DFT results

DFT (LDA) gives S(Se)[0] in Zn4S2SeTe (Pm, monoclinic) (supercell size: 32 atoms, reference: pure elements) (remark: doubtful: it includes the strain energy of another functional's geometry) a defect formation energy of -0.40 eV.

DFT-PBE predicts that a neutral O vacancy (next to 1 Ga and 3 In) in InGaZnO4 (R3m) (28-atom cell, from the pure elements) (remark: doubtful: it includes the strain energy of another functional's geometry) has a defect formation energy of 4.14 eV.